compound & space group & observed & theory & remark & result \\
\hline
InAl3P3Sb & P3m1 & - & rVV10 & - & Hill-averaged shear modulus G$_{H}$ 35.30 GPa; Hill Young's modulus E$_{H}$ 89.50 GPa; C$_{11}$ 115.2 GPa; C$_{12}$ 42.37 GPa; C$_{13}$ 31.21 GPa \\
CaSiF6 (calcium hexafluorosilicate) & R-3 & - & DFT (PBEsol) & - & Hill-averaged shear modulus G$_{H}$ 17.44 GPa; Hill Young's modulus E$_{H}$ 33.14 GPa; C$_{11}$ 31.50 GPa; C$_{12}$ -15.30 GPa; C$_{13}$ 8.30 GPa \\
WSiGe & P3$_{2}$12 & - & PET-OMat-S (machine-learned potential) & - & Hill-averaged shear modulus G$_{H}$ 105.8 GPa; Hill Young's modulus E$_{H}$ 267.2 GPa; C$_{11}$ 330.1 GPa; C$_{12}$ 76.74 GPa; C$_{13}$ 142.6 GPa; C$_{33}$ 312.9 GPa \\
BeZn4Se5 & R3m & - & PET-OMAD-S (machine-learned potential) & - & Hill-averaged shear modulus G$_{H}$ 29.92 GPa; Hill Young's modulus E$_{H}$ 77.68 GPa; C$_{11}$ 108.7 GPa; C$_{12}$ 43.32 GPa; C$_{13}$ 37.48 GPa; C$_{33}$ 123.8 GPa \\
TbY2Si6 & R-3m & - & PET-OMat-S (machine-learned potential) & not the ground state & Hill-averaged shear modulus G$_{H}$ 15.23 GPa; Hill Young's modulus E$_{H}$ 42.95 GPa; C$_{11}$ 97.10 GPa; C$_{12}$ 91.32 GPa; C$_{13}$ 58.47 GPa; C$_{33}$ 109.0 GPa \\
Cs$_{2}$KInCl$_{4}$ & P2/m & - & DFT (PBEsol) & - & Hill-averaged shear modulus G$_{H}$ 7.21 GPa; Hill Young's modulus E$_{H}$ 19.03 GPa; max. Γ phonon freq. (computed cell) 144.5 1/cm; Poisson's ratio ν$_{H}$ in the Hill approximation 0.319; longitudinal wave speed c$_{L}$ in a polycrystal 2.874 km/s; isotropic aggregate V$_{S}$ 1.482 km/s \\
Mn$_{2}$YBiO$_{6}$ & R3 & - & PET-OMat-S (machine-learned potential) & - & Hill-averaged shear modulus G$_{H}$ 56.93 GPa; Hill Young's modulus E$_{H}$ 146.1 GPa; C$_{11}$ 227.2 GPa; C$_{12}$ 114.6 GPa; C$_{13}$ 65.10 GPa; C$_{33}$ 129.0 GPa \\
RbNaIn$_{2}$Br$_{4}$ & P2/m & - & MACE-MPA-0 (machine-learned potential) & - & Hill-averaged shear modulus G$_{H}$ 6.21 GPa; Hill Young's modulus E$_{H}$ 16.56 GPa; Poisson's ratio ν$_{H}$ in the Hill approximation 0.335; longitudinal wave speed c$_{L}$ in a polycrystal 2.615 km/s; isotropic aggregate V$_{S}$ 1.304 km/s; elastic Debye temperature θ$_{D}$ 130.2 K \\
PtPdAgZn & Pmmm & - & PET-OMAD-S (machine-learned potential) & - & Hill-averaged shear modulus G$_{H}$ 51.30 GPa; Hill Young's modulus E$_{H}$ 139.7 GPa; Poisson's ratio ν$_{H}$ in the Hill approximation 0.362; longitudinal wave speed c$_{L}$ in a polycrystal 4.211 km/s; isotropic aggregate V$_{S}$ 1.960 km/s; elastic Debye temperature θ$_{D}$ 267.9 K \\
Co$_{3}$NiFe$_{4}$ & Im-3m & - & MEAM (force field) & - & Hill-averaged shear modulus G$_{H}$ 68.54 GPa; Hill Young's modulus E$_{H}$ 185.5 GPa; C$_{11}$ 236.1 GPa; C$_{12}$ 198.3 GPa; C$_{44}$ 149.6 GPa; Poisson's ratio ν$_{H}$ in the Hill approximation 0.353 \\
HfTi$_{2}$GaB & P4/mmm & - & PET-OMat-S (machine-learned potential) & - & Hill-averaged shear modulus G$_{H}$ 86.86 GPa; Hill Young's modulus E$_{H}$ 212.7 GPa; C$_{11}$ 275.4 GPa; C$_{12}$ 60.93 GPa; C$_{13}$ 45.00 GPa; C$_{33}$ 304.7 GPa \\
Al6PAs5 & C222 & - & GFN1-xTB (tight binding) & - & Hill-averaged shear modulus G$_{H}$ 29.28 GPa; Hill Young's modulus E$_{H}$ 76.77 GPa; Poisson's ratio ν$_{H}$ in the Hill approximation 0.311; Vickers hardness predicted by an empirical model 4.421 GPa; longitudinal wave speed c$_{L}$ in a polycrystal 5.419 km/s; isotropic aggregate V$_{S}$ 2.838 km/s \\
InGaAlP3 & Pmm2 & - & PET-OMat-S (machine-learned potential) & - & Hill-averaged shear modulus G$_{H}$ 40.99 GPa; Hill Young's modulus E$_{H}$ 103.2 GPa; Poisson's ratio ν$_{H}$ in the Hill approximation 0.259; Vickers hardness predicted by an empirical model 6.190 GPa; longitudinal wave speed c$_{L}$ in a polycrystal 5.813 km/s; isotropic aggregate V$_{S}$ 3.314 km/s \\
rock-salt CaTe & Fm-3m & - & DFT (r2SCAN) & - & Hill-averaged shear modulus G$_{H}$ 26.42 GPa; Hill Young's modulus E$_{H}$ 65.01 GPa; C$_{11}$ 90.89 GPa; C$_{12}$ 14.83 GPa; C$_{44}$ 20.62 GPa; Poisson's ratio ν$_{H}$ in the Hill approximation 0.230 \\
Sr$_{4}$SeTe$_{3}$ & Cmmm & - & SevenNet-l3i5 (machine-learned potential) & - & Hill-averaged shear modulus G$_{H}$ 15.89 GPa; Hill Young's modulus E$_{H}$ 41.06 GPa; Poisson's ratio ν$_{H}$ in the Hill approximation 0.292; longitudinal wave speed c$_{L}$ in a polycrystal 3.415 km/s; isotropic aggregate V$_{S}$ 1.850 km/s; elastic Debye temperature θ$_{D}$ 185.6 K \\
MgCd$_{4}$Te$_{3}$S$_{2}$ & Cm & - & PET-OMat-S (machine-learned potential) & - & Hill-averaged shear modulus G$_{H}$ 14.40 GPa; Hill Young's modulus E$_{H}$ 38.59 GPa; max. Γ phonon freq. (computed cell) 330.1 1/cm; formation energy referenced to the Imm2 phases of MgCd$_{4}$Te$_{5}$ and MgCd$_{4}$S$_{5}$ 32.48 meV per atom; Poisson's ratio ν$_{H}$ in the Hill approximation 0.340; longitudinal wave speed c$_{L}$ in a polycrystal 3.494 km/s \\
Ta$_{4}$C$_{3}$O & Pm-3m & - & SevenNet-0 (machine-learned potential) & - & Hill-averaged shear modulus G$_{H}$ 108.0 GPa; Hill Young's modulus E$_{H}$ 290.1 GPa; max. Γ phonon freq. (computed cell) 442.7 1/cm; Poisson's ratio ν$_{H}$ in the Hill approximation 0.343; longitudinal wave speed c$_{L}$ in a polycrystal 5.614 km/s; isotropic aggregate V$_{S}$ 2.744 km/s \\
MnCoPtNi & Pmmm & - & MACE-MPA-0 (machine-learned potential) & - & Hill-averaged shear modulus G$_{H}$ 105.4 GPa; Hill Young's modulus E$_{H}$ 268.6 GPa; Poisson's ratio ν$_{H}$ in the Hill approximation 0.274; longitudinal wave speed c$_{L}$ in a polycrystal 5.340 km/s; isotropic aggregate V$_{S}$ 2.980 km/s; elastic Debye temperature θ$_{D}$ 421.7 K \\
Al$_{3}$PAs$_{2}$ & Imm2 & - & GFN1-xTB (tight binding) & - & Hill-averaged shear modulus G$_{H}$ 31.75 GPa; Hill Young's modulus E$_{H}$ 82.49 GPa; Poisson's ratio ν$_{H}$ in the Hill approximation 0.299; Vickers hardness predicted by an empirical model 4.794 GPa; longitudinal wave speed c$_{L}$ in a polycrystal 5.733 km/s; isotropic aggregate V$_{S}$ 3.070 km/s \\
MgPdAu$_{6}$ & I4/mmm & - & EAM (force field) & - & Hill-averaged shear modulus G$_{H}$ 28.15 GPa; Hill Young's modulus E$_{H}$ 79.34 GPa; C$_{11}$ 162.9 GPa; C$_{12}$ 136.1 GPa; C$_{13}$ 136.4 GPa; C$_{33}$ 166.8 GPa \\
magnesium hexafluoroantimonate (MgSb$_{2}$F$_{12}$) & P-1 & - & PET-MAD-S 1.6+D3(BJ) (machine-learned potential) & - & Hill-averaged shear modulus G$_{H}$ 19.95 GPa; Hill Young's modulus E$_{H}$ 47.10 GPa; max. Γ phonon freq. (computed cell) 708.7 1/cm; Poisson's ratio ν$_{H}$ in the Hill approximation 0.180 \\
rock-salt potassium chloride & Fm-3m & shear modulus = 9.47 GPa (300 K), Young's modulus = 25 GPa (cubic, 293 K, polycrystal average from single-crystal data), C11 = 40 GPa (NaCl type, single crystal), C12 = 6.9 GPa (cubic, single crystal, 298 K, adiabatic), C44 = 6.3 GPa (NaCl type, single crystal, 298 K), Poisson's ratio = 0.27 (cubic, polycrystal, 293 K) & PET-OMAD-S (machine-learned potential) & - & Hill-averaged shear modulus G$_{H}$ 9.80 GPa; Hill Young's modulus E$_{H}$ 24.86 GPa; C$_{11}$ 41.25 GPa; C$_{12}$ 6.20 GPa; C$_{44}$ 6.51 GPa; Poisson's ratio ν$_{H}$ in the Hill approximation 0.268 \\
In$_{3}$GaAl$_{2}$P$_{6}$ & P-4m2 & - & PET-OMAD-S+D3(BJ) (machine-learned potential) & - & Hill-averaged shear modulus G$_{H}$ 33.58 GPa; Hill Young's modulus E$_{H}$ 88.09 GPa; C$_{11}$ 132.1 GPa; C$_{12}$ 38.57 GPa; C$_{13}$ 63.01 GPa; C$_{33}$ 107.8 GPa \\
TeO2 & Fdd2 & TeO2 (P41212): Young's modulus = 45 GPa; TeO2 (paratellurite, P41212): shear modulus = 19 GPa (298 K, isotropic average), transverse speed of sound = 616 m/s (single crystal, slow shear mode, minimum over propagation directions); TeO2 (tetragonal, P41212): Poisson's ratio = 0.303 (293 K, Hill average from single-crystal constants, ultrasonic pulse), longitudinal speed of sound = 3.512 km/s (298 K, Hill average from single-crystal constants, ultrasonic pulse) & DFT (PBEsol) & doubtful: it relaxed to a cell whose proportions differ from the given one's by over 8% & Hill-averaged shear modulus G$_{H}$ 20.00 GPa; Hill Young's modulus E$_{H}$ 50.85 GPa; Poisson's ratio ν$_{H}$ in the Hill approximation 0.271; longitudinal wave speed c$_{L}$ in a polycrystal 3.333 km/s; isotropic aggregate V$_{S}$ 1.867 km/s \\
Cd$_{6}$Se$_{2}$TeS$_{3}$ & P1 & - & PET-MAD-S 1.6 (machine-learned potential) & - & Hill-averaged shear modulus G$_{H}$ 14.86 GPa; Hill Young's modulus E$_{H}$ 40.64 GPa; Poisson's ratio ν$_{H}$ in the Hill approximation 0.368; longitudinal wave speed c$_{L}$ in a polycrystal 3.687 km/s; isotropic aggregate V$_{S}$ 1.686 km/s; elastic Debye temperature θ$_{D}$ 186.4 K \\
TiTa$_{2}$W & P4/mmm & - & SevenNet-l3i5 (machine-learned potential) & - & Hill-averaged shear modulus G$_{H}$ 35.01 GPa; Hill Young's modulus E$_{H}$ 98.68 GPa; C$_{11}$ 238.7 GPa; C$_{12}$ 161.5 GPa; C$_{13}$ 157.0 GPa; C$_{33}$ 210.9 GPa \\
FeMn4 & I4/m & - & MEAM (force field) & not the ground state & Hill-averaged shear modulus G$_{H}$ 41.36 GPa; Hill Young's modulus E$_{H}$ 112.9 GPa; C$_{11}$ 184.6 GPa; C$_{12}$ 110.5 GPa; C$_{13}$ 124.4 GPa; C$_{33}$ 170.4 GPa \\
Ag$_{2}$CdSiSTe$_{3}$ & Cm & - & DFT (PBEsol) & - & Hill-averaged shear modulus G$_{H}$ 15.29 GPa; Hill Young's modulus E$_{H}$ 41.49 GPa; Poisson's ratio ν$_{H}$ in the Hill approximation 0.356; longitudinal wave speed c$_{L}$ in a polycrystal 3.459 km/s; isotropic aggregate V$_{S}$ 1.633 km/s \\
CsLi$_{2}$As & R-3m & - & vdW-DF2 & - & Hill-averaged shear modulus G$_{H}$ 11.51 GPa; Hill Young's modulus E$_{H}$ 28.59 GPa; C$_{11}$ 56.96 GPa; C$_{12}$ 10.06 GPa; C$_{13}$ 0.70 GPa \\
chalcopyrite cadmium silicon arsenide & I-42d & - & PET-OMAD-S (machine-learned potential) & - & Hill-averaged shear modulus G$_{H}$ 31.25 GPa; Hill Young's modulus E$_{H}$ 80.83 GPa; C$_{11}$ 96.34 GPa; C$_{12}$ 51.98 GPa; C$_{13}$ 51.07 GPa; C$_{33}$ 86.51 GPa \\
Pb$_{2}$SiGe$_{2}$ & Cm & - & PET-OMat-S (machine-learned potential) & - & Hill-averaged shear modulus G$_{H}$ 16.54 GPa; Hill Young's modulus E$_{H}$ 43.75 GPa; Poisson's ratio ν$_{H}$ in the Hill approximation 0.322; longitudinal wave speed c$_{L}$ in a polycrystal 3.103 km/s; isotropic aggregate V$_{S}$ 1.589 km/s; elastic Debye temperature θ$_{D}$ 170.9 K \\
B$_{5}$N$_{3}$PAs & Imm2 & - & PET-OMat-S (machine-learned potential) & - & Hill-averaged shear modulus G$_{H}$ 163.7 GPa; Hill Young's modulus E$_{H}$ 397.1 GPa; Poisson's ratio ν$_{H}$ in the Hill approximation 0.213; Vickers hardness predicted by an empirical model 24.72 GPa; longitudinal wave speed c$_{L}$ in a polycrystal 10.59 km/s; isotropic aggregate V$_{S}$ 6.395 km/s \\